Calculated properties

(10-10) CHf3N2 surface (space group P6322, No. 182), 9.4 Å film | r2SCAN meta-GGA | electron work function: 3.91 eV